First-principles data

ZnO, sheet, +1.5% biaxial strain in its plane | PBE+D4+U | E_strain: 8.732 meV atom⁻¹ | average in-plane stress (tensile positive): 2.406 N/m
TiAl2O5 in Cmc21, no. 36, +1% [010] uniaxial strain | rigid-ion Morse (force field) | E_strain: 0.838 meV atom⁻¹ | uniaxial stress (+ tensile, − compressive): 2.631 GPa
Pb2ZrTiO6 in Pmm2, started as Pmm2 | PBEsol+U (remark: without LO-TO splitting) | highest-frequency Γ mode without LO–TO splitting: 709 cm-1
HfSiGe2 in Pm, no. 6 | PBEsol | DOS within ~0.2 eV of EF: 0.592 states/eV per atom | mean magnitude of the group velocity on the Fermi surface: 4.108 10⁵ m/s
VNbN2 in P-6, no. 174 | PBEsol | volume: 9.5 Å^3/atom
Zr2TiS6, two-dimensional crystal, in-plane uniaxial ε = -1.2%, ⊥ shortest lattice translation | HSE03 | electron affinity (EA): 5.37 eV
Sb, sheet, -1% biaxial strain in its plane | LDA+SOC | theoretical band-gap energy: 0.00 eV
AuGa2InSb4 in Pmm2, no. 25 | PET-OMat-S (machine-learned potential) | volume: 31.5 Å^3/atom
AsF5 in I4/m, no. 87 | PBE+D3(BJ) | bulk modulus B0: 16 GPa
Al2Ga3InP6 in Cm, no. 8 | GFN1-xTB (tight binding) | volume: 22.5 Å^3/atom
Bi2AsSb3Se4Te5, two-dimensional crystal | LDA (remark: doubtful) | ionization potential (IP): 5.15 eV
NaNiFeAs2 in I-4m2 | PET-OMat-S (machine-learned potential) | lowest zone-center optical phonon frequency (negative if imaginary): 122.2 cm-1
Mg2ZnO3 in P-6m2, -0.5% biaxial strain in the (0001) plane | PET-OMAD-S (machine-learned potential) | E_strain: 0.457 meV atom⁻¹ | half-trace of the in-plane stress tensor (compression negative): -1.295 GPa
Zn6CdCaS8 in P-42m, no. 111 | PBE | volume: 22.1 Å^3/atom
ordered Cd0.75Zn0.25Te0.5Se0.5 in Cmm2, no. 35 | PBE0@PBE | theoretical band-gap energy: 1.92 eV
ordered CuCoP0.5As0.5 in P4mm, no. 99 | PET-OMat-S (machine-learned potential) | elastic tensor component C44: 13.30 GPa | ν_VRH: 0.423 | aggregate compressional wave velocity VP: 4.901 km s⁻¹ | S-wave velocity of the polycrystalline material: 1.790 km s⁻¹ | Debye temperature from elastic constants: 262.3 K